DFT results

Q: What does r²SCAN+rVV10 give for Ti2O3F in Amm2, no. 38?
A: The density is 4.16 g cm⁻³, the energy relative to the most stable decomposition products is 32 meV atom⁻¹, the cohesive energy per atom is 6.61 eV per atom and the N(EF) is 0.48 per eV per atom.
When Ti2O3F (rutile, P42/mnm) is measured, the density is 4.26 g/cm³ (X-ray density, X-ray cell).

Task: estimate the r²SCAN+rVV10 result for K2BaPb in P63/mmc, no. 194.
Answer: density 3.72 g cm⁻³, energy relative to the most stable decomposition products 81 meV atom⁻¹, cohesive energy per atom 2.10 eV per atom and N(EF) 0.25 per eV per atom

Q: What does r2SCAN give for Mg2AlB6 in P6/mmm, no. 191?
A: The density is 2.84 g cm⁻³, the energy relative to the most stable decomposition products is -1 meV atom⁻¹, the cohesive energy per atom is 5.09 eV per atom and the N(EF) is 0.15 per eV per atom.

Q: What does r2SCAN give for TaPtIn in F-43m, no. 216?
A: The density is 13.53 g cm⁻³, the energy relative to the most stable decomposition products is 64 meV atom⁻¹ and the cohesive energy per atom is 5.85 eV per atom.

Q: What does r2SCAN give for PdPt2Si6 in I4/mmm, no. 139?
A: The density is 7.69 g cm⁻³, the energy relative to the most stable decomposition products is 99 meV atom⁻¹, the cohesive energy per atom is 5.15 eV per atom and the N(EF) is 0.25 per eV per atom.

Q: What does r2SCAN give for elpasolite Cs2KAlF6 in Fm-3m, no. 225?
A: The density is 4.25 g cm⁻³, the energy relative to the most stable decomposition products is -40 meV atom⁻¹ and the cohesive energy per atom is 4.57 eV per atom.

Task: estimate the r2SCAN result for Mg4In3N in P-3m1, no. 164.
Answer: density 4.76 g cm⁻³, energy relative to the most stable decomposition products 37 meV atom⁻¹, cohesive energy per atom 2.69 eV per atom and N(EF) 0.27 per eV per atom

Q: What does PBE give for 1T-lithium titanium disulfide in P-3m1, no. 164?
A: The density is 3.10 g cm⁻³, the energy relative to the most stable decomposition products is -22 meV atom⁻¹, the cohesive energy per atom is 4.70 eV per atom and the N(EF) is 0.55 per eV per atom.

Task: estimate the r²SCAN+rVV10 result for Ti2O3(OH)2·2H2O in C2/m.
Answer: density 2.82 g cm⁻³, energy relative to the most stable decomposition products 31 meV atom⁻¹ and cohesive energy per atom 4.88 eV per atom

Task: estimate the r²SCAN+rVV10 result for BiThTe in P4/nmm.
Answer: density 10.13 g cm⁻³, energy relative to the most stable decomposition products -33 meV atom⁻¹, cohesive energy per atom 4.89 eV per atom and N(EF) 0.481 per eV per atom

Q: What does r2SCAN give for HgNbO3 in P21/c, no. 14?
A: The density is 7.42 g cm⁻³, the energy relative to the most stable decomposition products is 62 meV atom⁻¹ and the cohesive energy per atom is 5.18 eV per atom.

Task: estimate the vdW-DF3-opt2 result for LiW2N4H3 in P3m1, no. 156.
Answer: density 7.64 g cm⁻³ and energy relative to the most stable decomposition products 7 meV atom⁻¹

Task: estimate the r2SCAN result for Mg3InAs3 in C2221, no. 20.
Answer: density 3.88 g cm⁻³, energy relative to the most stable decomposition products 84 meV atom⁻¹ and cohesive energy per atom 2.90 eV per atom

Q: What does rev-vdW-DF2 give for Zr2ONI2 in Pmm2?
A: The density is 5.32 g cm⁻³, the energy relative to the most stable decomposition products is 120 meV atom⁻¹ and the N(EF) is 0.14 per eV per atom.

Q: What does vdW-DF3-opt2 give for InSnSeBr in Pmn21, no. 31?
A: The density is 5.60 g cm⁻³ and the energy relative to the most stable decomposition products is 7 meV atom⁻¹.

Q: What does r2SCAN give for Au2Sn in Pnma, no. 62?
A: The density is 13.28 g cm⁻³, the cohesive energy per atom is 3.43 eV per atom and the N(EF) is 0.316 per eV per atom.

Q: What does r2SCAN give for LaSi (lanthanum monosilicide) in Cmcm, no. 63?
A: The density is 5.35 g cm⁻³, the cohesive energy per atom is 5.11 eV per atom and the N(EF) is 0.462 per eV per atom.
As measured, LaSi (Pnma) has a density of 5.43 g/cm³ (X-ray).

Q: What does r2SCAN give for K2Na3Au5H15 in Fmmm, no. 69?
A: The density is 6.02 g cm⁻³, the energy relative to the most stable decomposition products is 37 meV atom⁻¹ and the cohesive energy per atom is 2.45 eV per atom.

Q: What does r2SCAN give for Ge3Si in I-42d?
A: The density is 4.62 g cm⁻³ and the energy relative to the most stable decomposition products is 5 meV atom⁻¹.

Task: estimate the PBE result for In2TeSe2 in Cm.
Answer: density 5.25 g cm⁻³, energy relative to the most stable decomposition products 30 meV atom⁻¹ and cohesive energy per atom 2.90 eV per atom

Q: What does r2SCAN give for Cu2As3P in P-1, no. 2?
A: The density is 5.70 g cm⁻³ and the cohesive energy per atom is 3.33 eV per atom.

Q: What does r2SCAN give for YOBr in P4/nmm?
A: The density is 4.85 g cm⁻³, the energy relative to the most stable decomposition products is -91 meV atom⁻¹ and the cohesive energy per atom is 6.00 eV per atom.

Task: estimate the r2SCAN result for Wadsley–Roth Nb9O21(PO4) in I-4, no. 82.
Answer: density 4.48 g cm⁻³, energy relative to the most stable decomposition products -8 meV atom⁻¹ and cohesive energy per atom 6.64 eV per atom

Task: estimate the r2SCAN result for Na5HfNb3O12 in P3, no. 143.
Answer: density 4.87 g cm⁻³, energy relative to the most stable decomposition products 59 meV atom⁻¹ and cohesive energy per atom 5.82 eV per atom